Computed values

formula; symmetry; case; method; remark; result; experimental value
C10H12N2; P21/c, no. 14; P = 2 GPa; GW (G₀W₀@r2SCAN); -; theoretical minimum vertical band gap 6.147 eV; -
Al5Sb3Se3; Pmm2, no. 25; uniaxial ε_[010] = +2.4%, ε_⊥ = 0; HLE17; -; theoretical minimum vertical band gap 1.373 eV; -
Ag2MgSnS4; Ama2, no. 40; -; GW (G₀W₀@HSE06); -; theoretical minimum vertical band gap 1.644 eV; -
C20H14N2; P-1, no. 2; P = 3 GPa; r2SCAN+D3(BJ)-ATM; -; theoretical minimum vertical band gap 2.160 eV; -
TiSi4C5; R3m, no. 160; -; mBJ; -; theoretical minimum vertical band gap 1.552 eV; -
Sn3Pb3STe5; Cm; -; M05-2X; doubtful; theoretical minimum vertical band gap 2.261 eV; -
RuBi4Br2; I4/m; +1% biaxial strain in the (110) plane; r2SCAN+D3(BJ); doubtful: the cells may differ in a second way, such as a distortion that only some of them made, so their differences needn't come from the stated change; theoretical minimum vertical band gap 0.793 eV; -
NaAgI6; P-1, no. 2; +0.75% biaxial strain parallel to (001); LDA; -; theoretical minimum vertical band gap 0.426 eV; -
Cs2SiH6; Fm-3m, no. 225; -; PBEsol; -; theoretical minimum vertical band gap 2.763 eV; -
SnZnSSe; P3m1, no. 156; +2% biaxial strain parallel to (0001); HSE06; -; "theoretical minimum vertical band gap 1.371 eV; directional harmonic mean hole mass ⟨1/m_h*⟩⁻¹ 0.399 m0"; -
Pb5S2I6; C2/m, no. 12; -; HSE06; -; theoretical minimum vertical band gap 2.459 eV; optical gap 2.0 eV (approximate value, reflection spectra)
Mg2SnZnO4; P2/m, no. 10; -; HSE06; -; theoretical minimum vertical band gap 2.162 eV; -
ordered Sn0.5Si0.5O2; P312, no. 149; -1.5% biaxial strain parallel to (0001); HSE06; doubtful: the cell's symmetry or starting geometry may have kept it from a lower structure; theoretical minimum vertical band gap 3.722 eV; -
C4H6Cl10Si4; P-1, no. 2; -; LDA; -; theoretical minimum vertical band gap 5.290 eV; -
PbCdSTe; R3m, no. 160; P = 1.5 GPa; HSE06; -; theoretical minimum vertical band gap 1.156 eV; -
O1-nickel dioxide; -; -0.8% uniaxial strain parallel to [1-100]; r2SCAN+D3(BJ); -; theoretical minimum vertical band gap 1.534 eV; -
C20H20S2; P-1; at 0.5 GPa; GW (G₀W₀@HSE06); -; theoretical minimum vertical band gap 4.713 eV; -
HRhS2; Pmn21, no. 31; +1.6% biaxial strain parallel to (010); sX-LDA; doubtful: the k-points may have missed a band edge, or a crossing of bands; theoretical minimum vertical band gap 1.596 eV; -
Rb2CdGeSe4; I-4, no. 82; -; SOGGA11; -; theoretical minimum vertical band gap 2.343 eV; -
bismuth triselenide; C2/m, no. 12; P = 3 GPa; sX-LDA; -; theoretical minimum vertical band gap 0.457 eV; Bi2Se3 (R-3m) at ambient pressure: band gap 0.3 eV (298 K)
calcio-olivine (C2S); -; -; sX-LDA; -; theoretical minimum vertical band gap 5.608 eV; -
rhombohedral BiAlO3; R3c, no. 161; +0.5% biaxial strain parallel to (11-20); PBEsol+D3; -; theoretical minimum vertical band gap 3.014 eV; -
Cu2ZnSiSe2Te2; C2; -; rMGGAC; doubtful: the run may have ended in a false, metastable or unconverged electronic or spin state; theoretical minimum vertical band gap 1.106 eV; -
CaPb3Ge2O8; C2, no. 5; +0.5% uniaxial strain parallel to [010]; N12; -; theoretical minimum vertical band gap 3.123 eV; -